Q: What does GGA-PBEsol give for In2Te (R-3m) (remark: without LO-TO splitting)?
A: The highest Γ-point phonon frequency is 124 cm⁻¹.

Task: estimate the r²SCAN result for orthorhombic LaCeIr2Ga6 intermetallic (#38) (remark: without LO-TO splitting).
Answer: highest Γ-point phonon frequency 251 cm⁻¹

Task: estimate the r²SCAN result for tetragonal TiPtCu2 intermetallic (#123) (remark: without LO-TO splitting).
Answer: highest Γ-point phonon frequency 240 cm⁻¹

Task: estimate the r²SCAN result for rhombohedral mercury zinc telluride (HgZnTe2) (#160) (remark: without LO-TO splitting).
Answer: highest Γ-point phonon frequency 182 cm⁻¹

Q: What does GGA-PBEsol give for rhombohedral Ba2SSe (#166) (remark: without LO-TO splitting)?
A: The highest Γ-point phonon frequency is 187 cm⁻¹.

Task: estimate the PET-OMAD-S (machine-learned potential) result for tetragonal Pd4Zn2CdSn intermetallic (#123) (remark: doubtful: it relaxed to a cell whose proportions differ from the given one's by over 8%; without LO-TO splitting).
Answer: highest Γ-point phonon frequency 197 cm⁻¹

Task: estimate the GGA-PBEsol result for tetragonal yttrium cobalt nickel boride (YCo2NiB) (#123) (remark: without LO-TO splitting).
Answer: highest Γ-point phonon frequency 629 cm⁻¹

Q: What does PET-OMAD-S (machine-learned potential) give for LaCuGa2 (R-3m) (remark: without LO-TO splitting)?
A: The highest Γ-point phonon frequency is 208 cm⁻¹.

Task: estimate the PET-OMat-S (machine-learned potential) result for hexagonal HfCu2 intermetallic (#191) (+1.5% biaxial strain in the (0001) plane) (remark: without LO-TO splitting).
Answer: highest Γ-point phonon frequency 217 cm⁻¹

Q: What does r²SCAN give for orthorhombic W2CoNi intermetallic (#25) (on the lattice of W2RuNi) (remark: without LO-TO splitting)?
A: The highest Γ-point phonon frequency is 223 cm⁻¹.

Task: estimate the r²SCAN result for rhombohedral AgSn2 intermetallic (#166) (remark: without LO-TO splitting).
Answer: highest Γ-point phonon frequency 123 cm⁻¹

Q: What does MACE-MPA-0 (machine-learned potential) give for hexagonal SrHOI (#186) (remark: without LO-TO splitting)?
A: The highest Γ-point phonon frequency is 3591 cm⁻¹.

Task: estimate the PET-OMat-S (machine-learned potential) result for Y6In2GaP3 (C2/m) (+0.5% biaxial strain in the (010) plane) (remark: without LO-TO splitting).
Answer: highest Γ-point phonon frequency 303 cm⁻¹

Q: What does PET-OMAD-S (machine-learned potential) give for tetragonal ZnGa2SiAs4 (#121) (-1% biaxial strain in the (100) plane) (remark: without LO-TO splitting)?
A: The highest Γ-point phonon frequency is 382 cm⁻¹.

Q: What does r²SCAN give for cubic Ca2ZnGa intermetallic (#225) (on the lattice of Ca2AuGa) (remark: without LO-TO splitting)?
A: The highest Γ-point phonon frequency is 201 cm⁻¹.

Q: What does GGA-PBEsol give for hexagonal yttrium tungsten boride (YW2B6) (#191) (remark: without LO-TO splitting)?
A: The highest Γ-point phonon frequency is 917 cm⁻¹.

Task: estimate the GGA-PBEsol result for orthorhombic MgCd3SeTe3 (#25) (-1% uniaxial strain along [010]) (remark: without LO-TO splitting).
Answer: highest Γ-point phonon frequency 267 cm⁻¹

Q: What does r²SCAN give for Zn3HgS2Se2 (R3m) (remark: without LO-TO splitting)?
A: The highest Γ-point phonon frequency is 324 cm⁻¹.

Task: estimate the GGA-PBEsol result for monoclinic barium yttrium oxide (Ba2Y2O5) (#12) (remark: without LO-TO splitting).
Answer: highest Γ-point phonon frequency 504 cm⁻¹

Q: What does PET-OMat-S (machine-learned potential) give for monoclinic bismuth oxide (BiO2) (#15) (remark: without LO-TO splitting)?
A: The highest Γ-point phonon frequency is 624 cm⁻¹.

Q: What does HSE give for trigonal francium potassium fluoride (FrK2F3) (#164) (+2.4% uniaxial strain along [0001], other dimensions held) (remark: without LO-TO splitting)?
A: The highest Γ-point phonon frequency is 259 cm⁻¹.

Task: estimate the GGA-PBEsol result for Zr2Sn (Cmmm) (remark: without LO-TO splitting).
Answer: highest Γ-point phonon frequency 215 cm⁻¹

Q: What does r2SCAN+rVV10 give for monoclinic TaGaSeCl4 (#5) (-1% uniaxial strain along [100]) (remark: without LO-TO splitting)?
A: The highest Γ-point phonon frequency is 363 cm⁻¹.

Task: estimate the PBEsol+D3(BJ) result for hexagonal Ga2TeS (#186) (remark: without LO-TO splitting).
Answer: highest Γ-point phonon frequency 323 cm⁻¹

Task: estimate the HSE result for LaRuSn (P4/nmm) (remark: without LO-TO splitting).
Answer: highest Γ-point phonon frequency 209 cm⁻¹

Task: estimate the r²SCAN result for trigonal AlSiCN (#156) (remark: without LO-TO splitting).
Answer: highest Γ-point phonon frequency 802 cm⁻¹

Q: What does DFT-LDA give for rhombohedral H6O2ICl (#160) (remark: doubtful: it relaxed to a cell whose proportions differ from the given one's by over 8%; without LO-TO splitting)?
A: The highest Γ-point phonon frequency is 2858 cm⁻¹.

Q: What does GGA-PBEsol give for orthorhombic scandium gallium oxide (Sc3GaO6) (#36) (at 12 GPa) (remark: without LO-TO splitting)?
A: The highest Γ-point phonon frequency is 736 cm⁻¹.

Task: estimate the r²SCAN result for orthorhombic Re5Ga intermetallic (#65) (-3% biaxial strain in the (100) plane) (remark: without LO-TO splitting).
Answer: highest Γ-point phonon frequency 244 cm⁻¹

Task: estimate the r²SCAN result for orthorhombic Tl2Au2Se3S (#38) (-1.2% uniaxial strain along [010]) (remark: without LO-TO splitting).
Answer: highest Γ-point phonon frequency 303 cm⁻¹

Q: What does HSE give for hexagonal AuZn5 intermetallic (#189) (at 5 GPa) (remark: without LO-TO splitting)?
A: The highest Γ-point phonon frequency is 219 cm⁻¹.

Task: estimate the GGA-PBEsol result for D022 NbAl3 (I4/mmm) (-1.6% biaxial strain in the (110) plane) (remark: without LO-TO splitting).
Answer: highest Γ-point phonon frequency 389 cm⁻¹